DFT results

PBEsol run on ordered SnS₀.₅Se₀.₅ in R3̄m, R3̄m chemical order, 12% hetero-pairs finished: enthalpy of formation = -0.45 eV/atom
PBE run on ZrGe₂O₆ in C222, lattice parameters set to TiGe₂O₆ values finished: mean bond length between the Zr site and its 4 nearest neighbours = 1.912 Å